α-Al2O3 [R-3c], La on Al's site, charge +1, spin 1/2, about C1 symmetry, nucleus: Al with 6 O at 1.78 to 2.05 Å, 2.01 Å from the atom with the most spin
functional: r2SCAN on HSE06 geometries
e²qQ/h of ²⁷Al: 5.59 MHz
atomic spin population (Voronoi partitioning): -0.006 electrons

wurtzite AlN [P63mc], Al on N's site, charge +1, spin 3/2, about C3v symmetry, nucleus: Al with 4 N at 1.85 to 1.95 Å and 1 Al at 2.61 Å, 4.58 Å from the atom with the most spin, mean of 3 alike
functional: PBEsol on HSE06 geometries
remark: the sign means little, as η is near 1
e²qQ/h of ²⁷Al: -6.96 MHz